Computed values

Within WC, a neutral Pd antisite on the Zn site (PdZn) (13-fold site) in HfPdZn4 (P4/mmm, No. 123) (periodic cell with 24 atoms) is found to have a density of states within about 0.4 eV of the Fermi level of 0.473 states/eV per atom. In substituting for Au (3-fold site) in Sr2Au6Ge3 (P31m) (1 in 18) was studied in rev-vdW-DF2, where its density of states within about 0.4 eV of the Fermi level equals 0.381 states/eV per atom. Within r²SCAN, Pb substituting for In in Ba3Pd7In2 (C2/m) (1 in 6) is found to have a density of states within about 0.4 eV of the Fermi level of 0.407 states/eV per atom. Within HISS, NbSe4Te4W3 (P3m1, No. 156) (remark: doubtful) is found to have a density of states within about 0.4 eV of the Fermi level of 0.195 states/eV per atom. Zr substituting for Hf (ZrHf) (site 2 of 2) in C7Hf3Ta4 (P-1, No. 2) (sublattice concentration 1/6) was studied in GGA-PBEsol, where its density of states within about 0.4 eV of the Fermi level equals 0.271 states/eV per atom. TiRhZn (P-3m1) was studied in HSE, where its density of states within about 0.4 eV of the Fermi level equals 0.390 states/eV per atom. Within MN15-L, I substituting for Se (ISe) in Sc2Se (P-3m1, No. 164) (sublattice concentration 1/9) is found to have a density of states within about 0.4 eV of the Fermi level of 1.024 states/eV per atom. Within HSE12, a neutral S vacancy (VS) in C2MgSSc4 (P-6m2, No. 187) (periodic cell with 32 atoms) is found to have a density of states within about 0.4 eV of the Fermi level of 0.350 states/eV per atom. Within r2SCAN-L, ordered Sn0.0625Ge0.6875Si0.25 (P1, No. 1) is found to have a density of states within about 0.4 eV of the Fermi level of 0.047 states/eV per atom. Fe15Pd (Pm-3m) was studied in LDA (VWN), where its density of states within about 0.4 eV of the Fermi level equals 1.006 states/eV per atom, its spin polarisation near the Fermi level equals 8.02 % and its largest spin moment on one atom equals 2.460 μB. Co2Ge4Ti2Zr (C2/m, No. 12) was studied in r2SCAN+rVV10, where its density of states within about 0.4 eV of the Fermi level equals 0.619 states/eV per atom. A neutral H interstitial in Nb10Ga3Sn3 (P1) (32-atom cell) was studied in r2SCAN-L, where its density of states within about 0.4 eV of the Fermi level equals 0.608 states/eV per atom. Au3In2Ni2Pd2 (Cm, No. 8) was studied in HSE, where its density of states within about 0.4 eV of the Fermi level equals 0.312 states/eV per atom and its energy of mixing from Pd4Au3In2 and Ni4Au3In2 in the C2/m structure equals 24.59 meV/atom. A neutral Ag vacancy (VAg) in AgIrMo5Ti (Pmm2, No. 25) (periodic cell with 32 atoms) was studied in OFR2, where its density of states within about 0.4 eV of the Fermi level equals 0.976 states/eV per atom. Bi4La5Sb (Immm, No. 71) was studied in GGA-PBEsol, where its density of states within about 0.4 eV of the Fermi level equals 0.222 states/eV per atom. Neutral interstitial B (B(i)) in C7Hf5Ta2 (P-1, No. 2) (periodic cell with 28 atoms) was studied in r²SCAN, where its density of states within about 0.4 eV of the Fermi level equals 0.216 states/eV per atom. Sn substituting for Ti (SnTi) (site 1 of 3) in CCrN3Ti3 (R3m, No. 160) (Sn doping level: 8.33%) was studied in GGA-PBEsol, where its density of states within about 0.4 eV of the Fermi level equals 0.367 states/eV per atom, its spin polarisation near the Fermi level equals 1.94 %, its net spin moment of the cell equals 8.36 μB and its largest spin moment on one atom equals 2.008 μB. Mg substituting for In (MgIn) in CsCl-type InRh (Pm-3m, No. 221) (sublattice concentration 1/16) was studied in r2SCAN+SOC, where its density of states within about 0.4 eV of the Fermi level equals 0.438 states/eV per atom. Within HSE, a neutral C-on-N antisite in Zr2Nb2CN (P4mm) (24-atom cell) is found to have a density of states within about 0.4 eV of the Fermi level of 0.455 states/eV per atom. Sn substituting for Fe (SnFe) in Cu4FeS4 (I-42m, No. 121) (sublattice concentration 1/4) was studied in MS1, where its density of states within about 0.4 eV of the Fermi level equals 0.331 states/eV per atom, its spin polarisation near the Fermi level equals 51.41 %, its net spin moment of the cell equals 12 μB and its largest spin moment on one atom equals 3.251 μB. Within GGA-PBEsol, CoSi4 (I4/mmm) is found to have a density of states within about 0.4 eV of the Fermi level of 0.276 states/eV per atom. Se substituting for C (SeC) (site 2 of 2) in B3C4Lu4 (P2/m, No. 10) (sublattice concentration 1/16) was studied in r²SCAN, where its density of states within about 0.4 eV of the Fermi level equals 0.194 states/eV per atom. Sn substituting for Bi (SnBi) (9-fold site) in Ba7Bi3O2 (I4/mmm, No. 139) (sublattice concentration 1/6) was studied in BEEF-vdW, where its density of states within about 0.4 eV of the Fermi level equals 0.370 states/eV per atom. Within GGA-PBEsol, a neutral Si antisite on the C site (SiC) (site 2 of 4) in C4SiTa4Ti3 (P3m1, No. 156) (periodic cell with 48 atoms) is found to have a density of states within about 0.4 eV of the Fermi level of 0.479 states/eV per atom. Within GGA-PBEsol, O substituting for N (ON) (site 3 of 3) in Ga8N3P3Sb2 (P1, No. 1) (sublattice concentration 1/6) is found to have a density of states within about 0.4 eV of the Fermi level of 0.146 states/eV per atom. Within LDA, Cd substituting for Zr in beta-ZrSi (Cmcm) (25% Cd) is found to have a density of states within about 0.4 eV of the Fermi level of 0.470 states/eV per atom. C substituting for N (CN) in Co3CuN (Pm-3m, No. 221) (sublattice concentration 1/8) was studied in r²SCAN, where its density of states within about 0.4 eV of the Fermi level equals 0.515 states/eV per atom, its spin polarisation near the Fermi level equals -61.81 %, its net spin moment of the cell equals 39.76 μB and its largest spin moment on one atom equals 1.659 μB. Within GAM, As substituting for S (next to 1 Nb and 2 Ta) in TaNb2WS8 (Pmm2) (1 in 16) is found to have a density of states within about 0.4 eV of the Fermi level of 0.558 states/eV per atom. O9ScSr3Ta2 (P-3m1, No. 164) was studied in rev-vdW-DF2, where its density of states within about 0.4 eV of the Fermi level equals 0.185 states/eV per atom. A neutral Mg vacancy (VMg) in BaMgPt2Zn (I-4m2, No. 119) (periodic cell with 25 atoms) was studied in EV93, where its density of states within about 0.4 eV of the Fermi level equals 0.333 states/eV per atom. A neutral Zr vacancy (site 3 of 3) in Zr3Ta2AlC2 (P3m1) (32-atom cell) was studied in GGA-PBEsol, where its density of states within about 0.4 eV of the Fermi level equals 0.615 states/eV per atom. Fe substituting for Ni in NiCr2O4 (I41/amd) (1 in 4) was studied in r²SCAN, where its density of states within about 0.4 eV of the Fermi level equals 0.203 states/eV per atom, its spin polarisation near the Fermi level equals -94.14 %, its net spin moment of the cell equals 34 μB and its largest spin moment on one atom equals 3.664 μB.